DFT results

r²SCAN, harmonic run on barium calcium palladium silicide (BaCaPd4Si4) [P4/mmm, tetragonal] finished: r2SCAN wavenumber of the lowest Γ-point optical phonon (negative when imaginary) = 70 cm⁻¹, ω_max(Γ) (r2SCAN, no LO-TO splitting) = 349 cm⁻¹, r2SCAN frequency of the softest cell-doubling mode (imaginary shown as negative) = -4 cm⁻¹, maximum phonon wavenumber at the r2SCAN level = 354 cm⁻¹
r2SCAN run on tantalum molybdenum nitride (Ta7MoN8) [P-62m, hexagonal] finished: heat of formation = -1.2 eV per atom
r²SCAN+rVV10 run on Cs2RbBi2Ta3O12 [Cm, monoclinic] finished: theoretical energy band gap = 3.1 eV
HSE06 run on sodium gold molybdenum oxide (Na15AuMo8O32) [C2/m, monoclinic] finished: theoretical band gap with SOC = 3.32 eV
r2SCAN run on V32N3 [P2/m], (20-3) surface finished: γ_surf = 2.7 J/m²
r2SCAN run on lutetium zirconium nitride (LuZr2N) [P-3m1, trigonal] finished: maximum local moment m_max = 0.06 μ_B, magnetisation μ0M = 0.00 T, Fermi-level spin polarization magnitude = 0.00 %, FM stabilisation energy against the most favourable competing order = -32.2 meV per magnetic atom
the study of doping limits (r²SCAN, against HSE06's band edges) run on AgCuZnSiTe4 [I-4, tetragonal] finished: n-type doping limit below the conduction band minimum = 0.78 eV, p-type Fermi level limit above Ev = -0.08 eV
r²SCAN+rVV10 run on antifluorite Ca2Sn finished: ρ = 3.11 g/cc, decomposition energy ΔEd (compound minus competing phases) = 25 meV atom⁻¹, atomisation energy per atom = 3.38 eV per atom [lab value: Ca2Sn (Pnma): density 3.47 g/cm³ (single crystal, 273 K)]
r2SCAN run on lanthanum cobalt silicide (LaCoSi3) [I4mm, tetragonal] finished: average volume per atom = 17 A^3/atom
BEEF-vdW, on RPBE's structures run on TaCu4 [I4/m], (231) surface, slab: large finished: energy of adsorption Ead of chlorine at the BEEF-vdW level = -2.01 eV, BEEF-vdW adsorption energy of OH = -1.66 eV, ΔE_Cl* − ΔE_OH* (BEEF-vdW) = -0.34 eV
r2SCAN run on scandium molybdenum thallium boride (Sc3Mo2Tl2B8) [P-6m2, hexagonal] finished: ρ = 7.58 g/cc, decomposition energy ΔEd (compound minus competing phases) = 163 meV atom⁻¹, atomisation energy per atom = 5.70 eV per atom, DOS(EF) = 0.36 per eV per atom
r2SCAN run on iridium boride (Ir2B) [P21/m, monoclinic] finished: magnetization M = 0.0 μB per atom
r2SCAN run on Hf-Os-Bi compound Hf3Os2Bi2 [I4/mmm, tetragonal] finished: shear modulus = 32 GPa, Young's modulus = 82 GPa
r2SCAN run on BaLa3W8Si8C4 [P4/mmm] finished: shear modulus = 121 GPa, Young's modulus = 294 GPa
r²SCAN+U run on actinium iron aluminum oxide (Ac3FeAl2O9) [P-3m1, trigonal] finished: ρ = 8.71 g/cc, decomposition energy ΔEd (compound minus competing phases) = 9 meV atom⁻¹
r²SCAN+rVV10 run on LaBi22MoAs8Se24 [P1, triclinic] finished: bulk modulus K = 33 GPa
B3LYP run on Sn12Ge11TeO48 [P2/m, monoclinic] finished: heat of formation = -1.6 eV per atom
the study of doping limits (r²SCAN, against HSE06's band edges) run on half-Heusler LiZnAs finished: p-type Fermi level limit above Ev = -0.47 eV, n-type doping limit below the conduction band minimum = 0.70 eV
HSE06 run on strontium calcium silicide (SrCaSi) [Pnma, orthorhombic] finished: theoretical energy band gap = 0.8 eV
r²SCAN+rVV10 run on thallium copper tantalum telluride (Tl2CuTaTe4) [C2/c, monoclinic], neutral copper vacancy finished: ΔM_tot per vacancy = 0.00 μ_B
r2SCAN run on Fe-Pt compound Fe2Pt5 [C2/c, monoclinic] finished: heat of formation = -0.2 eV per atom
r2SCAN run on iron nickel arsenide (FeNiAs4) [P2/m, monoclinic] finished: shear modulus = 85 GPa, Young's modulus = 209 GPa
r2SCAN run on palladium platinum selenide (Pd2PtSe3) [P42/mbc, tetragonal], neutral selenium vacancy finished: ΔM_tot per vacancy = 0.00 μ_B
r²SCAN+rVV10 run on GeAs2O7 [R-3c] finished: heat of formation = -1.4 eV per atom